Task: estimate the DFT (PBEsol) result for the band of the O-H stretch of weakly hydrogen-bonded OH bonded to Si (the higher in wavenumber of 2 such; one mode per cell) at the reacting site before the step O-HfBr3* + NH3 → O-HfBr2(NH2)* + HBr (earlier: HfBr4 binds at O-H and loses Br as HBr) on (101)-oriented alpha-cristobalite SiO₂ with 4.9 Q3 Si-OH surface sites per nm² (simulation cell of 1.6 nm²).
Answer: mean internuclear distance r of the bonds taking part in the stretch 0.977 Å

Task: estimate the HSE06 on r²SCAN geometries result for an H on metal at interstitial H (charge -1) in amorphous In-Ga-Zn oxide (In:Ga:Zn = 5:1:6) (remark: such values missed their lab check, which had only other elements; a learned potential made the glass; some sites include a lasting rearrangement of the glass; most sites probably have a lower form).
Answer: ²H C_Q magnitude (mean of 28 sites) 0.053 MHz, lowest absolute value of C_Q(²H) across 28 sites 0.014 MHz, unsigned quadrupolar coupling C_Q of the ²H nucleus, greatest value among 28 sites 0.076 MHz, SD (1σ) of abs(C_Q) for ²H over 28 sites 0.014 MHz, mean abs(C_Q) of ²H over 3 sites coordinated by 2 In 0.066 MHz and ²H NQCC magnitude abs(C_Q), averaged over the 8 sites where it is bonded to 1 In and 1 Zn 0.055 MHz

Task: estimate the DFT (r2SCAN) result for NiSi₂ [Fm3̄m] (fluorite structure, uniaxial tension along [100], all other stress components relaxed) (remark: past the first instability in r2SCAN).
Answer: d(Si–Si) (most elongated Si–Si bond, tensile strain ε = 40%) 3.769 Å, d(Si–Si) (most elongated Si–Si bond, tensile strain ε = 42.5%) 3.836 Å, d(Si–Si) (most elongated Si–Si bond, tensile strain ε = 45%) 3.903 Å, d(Si–Si) (most elongated Si–Si bond, tensile strain ε = 47.5%) 3.970 Å, d(Si–Si) (most elongated Si–Si bond, tensile strain ε = 50%) 4.038 Å and d(Si–Si) (most elongated Si–Si bond, tensile strain ε = 52.5%) 4.105 Å

Q: What does harmonic transition-state theory on RPBE//rev-vdW-DF2 give for the elementary step CH₃CH₂OH* → CH₃CH₂O* + H* on Cl-covered Ir(111) with 7.8 preadsorbed Cl atoms per nm² (A = 1.03 nm²) (remark: the layer rearranges into a higher form than its reference, and a lower one may exist; the search may have missed a lower arrangement of the layer; the reactant is unbound in this method, so this means little)?
A: The log10 kf(200 °C) in s⁻¹ is -1.3, the log10 kf(300 °C) in s⁻¹ is 1.1 and the log10 kf(400 °C) in s⁻¹ is 2.9.

Task: estimate the HSE06 ΔSCF on r²SCAN geometries result for a N–Ge defect pair (N_O–Ge_La) in hexagonal La₂O₃ [P3̄m1] (charge 0, on the O site with 4 La at 2.37 to 2.45 Å, atom: O with 1 Ge at 1.81 Å and 3 La at 2.57 to 2.71 Å, 1.8 Å from the defect) (remark: such values missed their lab check).
Answer: O 1s core-level shift relative to the same site in the perfect crystal 0.86 eV and O 1s BE shift referenced to the mean over O sites in the pristine host 0.99 eV

Q: What does r²SCAN+rVV10 give for the reaction Cu(OiPr)* + Cl* + iPrOH(g) → Cu(OiPr)2* + HCl(g) at a top Cu atom (originally bonded to 4 Cl) on CuCl2(001) (1.67 nm² cell) (remark: not checked against measurements; a lower magnetic state may exist; a state may be metastable)?
A: The reaction energy of the ligand's uptake is 1.01 eV.

Task: estimate the transition-state theory on r²SCAN+rVV10 with PBEsol's prefactor result for a lone Sn adatom at a step of Ta(110) whose edge runs along a close-packed row (remark: this method missed its lab check on barriers; the program warned about an electronic state; the slab's magnetism may be an artefact).
Answer: hop frequency per pathway for crossing the descending step at 25 °C 0.00016 s⁻¹, hop frequency per pathway for crossing the descending step at 100 °C 0.27 s⁻¹, hop frequency per pathway for crossing the descending step at 250 °C 1300 s⁻¹ and hop frequency per pathway for crossing the descending step at 400 °C 150000 s⁻¹

Task: estimate the r²SCAN-D4//ωB97X-D3(BJ) result for the ligand-exchange pathway from TaH₃Cl₂ + SiH₄ to TaH₄Cl + SiH₃Cl in the gas phase (remark: not checked against measurements).
Answer: reaction enthalpy ΔHr (298 K) 128.5 kJ mol⁻¹

Q: What does hybrid DFT (HSE06) give for interstitial H near the interface of SiO₂ on the polar faces of Al₀.₂₅Ga₀.₇₅N (at 3.6 Å from interface 2 into amorphous SiO₂ (Al₀.₂₅Ga₀.₇₅N (0001̄), N face, against SiO₂), q = +1: bonded to 1 O, q = -1: bonded to 1 Ga, EF at the VBM of Al₀.₂₅Ga₀.₇₅N, relative to the isolated H₂ molecule) (remark: one site in one model; includes a wider rearrangement of the stack; not checked against measurements)?
A: The formation energy, charge state -1 is 3.62 eV.

Task: estimate the r²SCAN molecular dynamics result for the recoil ejection of O from the surface of clean Al(110) surface after addition of 2.2 O/nm² (outermost O atom with 3 O-Al bonds to the surface, recoil along the outward surface normal, 0.90 nm² cell, 0 K) (remark: this method missed its lab check on differences between elements' cohesive energies; from the kinematics of one elastic head-on hit from behind, so not a sputtering threshold).
Answer: minimum He ion energy needed to transfer the threshold recoil energy 14.4 eV, minimum Ne ion energy needed to transfer the threshold recoil energy 9.32 eV, minimum Ar ion energy needed to transfer the threshold recoil energy 11.3 eV, minimum Kr ion energy needed to transfer the threshold recoil energy 17.1 eV, minimum Xe ion energy needed to transfer the threshold recoil energy 23.7 eV and threshold incident electron energy Eth for knock-on ejection 63.1 keV

Q: What does rev-vdW-DF2 give for interstitial nitrogen just below the Al/Ir-terminated (110) surface of IrAl (weakest-bound N at 5.9 atoms/nm² (3/cell), most stable subsurface site at depth ≤ 2.15 Å, others still adsorbed) (remark: the layer reconstructs the surface, and other reconstructions may be lower)?
A: The greatest distance moved by a host atom under the combined influence of the cell's N atoms is 0.72 Å and the total strain energy of the substrate in the simulation cell, arising from all its N atoms is 1.92 eV.

Task: estimate the LAK with a full core hole on r²SCAN geometries result for an O atom (neighbours Ga at 1.83 Å (which has 4 O), Zn at 2.02 Å (4 O), In at 2.09 Å (5 O); 2.58 Å from the defect) at an O vacancy (charge +2; the missing O was bonded to 2 In, 1 Ga and 1 Zn; nearest metals Zn at 2.2 Å, Ga at 2.3 Å, In at 2.5 Å, In at 2.5 Å and Ga at 3.2 Å) in amorphous In-Ga-Zn oxide (In:Ga:Zn = 4:1:1) (1 eV broadening, energy scale calibrated to ZnO's measured peak) (remark: not checked against measurements; a learned potential made the glass; includes a lasting rearrangement of the glass).
Answer: O K-edge absorption cross section at the 1st of 2 peaks 0.98 Mb and X-ray absorption cross-section σ at the 2nd of 2 O K-edge peaks 0.39 Mb

Task: estimate the r²SCAN+rVV10 result for a slab model of the monoclinic ZrO₂ (001) surface (P21/c, free-standing, 6 cation layers) ((2×1) surface supercell, unpassivated, 2 La_Zr + 1 V_O per 54 Å², dopants in the top cation layer) (remark: not checked against measurements; includes a lasting rearrangement of the host).
Answer: average ECN of La 4.55, average bond length d_avg at the La site 2.358 Å, mean net atomic charge of La from Bader analysis 2.15 e, La–La NN distance 4.63 Å, shortest La–V_O distance 2.27 Å and average bond vector change in regions remote from the dopants 0.05 Å

Task: estimate the hybrid DFT (HSE06) result for a S–Be defect pair (S_O–Be_Ga) in beta-Ga₂O₃ [C2/m] (charge 0, spin 1/2, on the Ga site with 4 O at a mean 1.84 Å and the O site with 3 Ga at a mean 1.91 Å, about Cs symmetry, nucleus: O with 3 Ga at 1.84 to 1.93 Å, 3.07 Å from the atom with the most spin, mean of 2 alike) (remark: this charge is never the stable one).
Answer: ¹⁷O A-tensor eigenvalue of smallest magnitude -3.19 MHz, intermediate-magnitude principal value of the ¹⁷O hyperfine tensor -3.26 MHz, ¹⁷O principal hyperfine coupling constant (largest in magnitude) -12.5 MHz and core-polarisation term of the isotropic ¹⁷O HFCC 2.27 MHz

Task: estimate the DFT (PBEsol) result for the band of the Al-N stretch of NH2 bonded to Al (mixed with the rock of NH2 bonded to Al; motion of the slab's own bonds; 4 modes per cell) at the reacting site before the step N-H* + Hf(NEtMe)4 → N-Hf(NEtMe)3* + HNEtMe on AlN(10-10), with one NH2 on each top Al and one H on each top N (0.9 nm² cell) (remark: not checked against measurements; rough, from few k-points).
Answer: integrated IR absorption intensity per cell, summed over both in-plane polarisations 90 km/mol

Q: What does detailed balance with unit sticking on r²SCAN+rVV10//rev-vdW-DF2 give for N2 adsorbed on Rh(100) (remark: the same calculation in rev-vdW-DF2 missed its lab check on binding energies)?
A: The log10(k_des/s⁻¹) at 200 °C is 7.0, the log10(k_des/s⁻¹) at 300 °C is 8.6 and the log10(k_des/s⁻¹) at 400 °C is 9.8.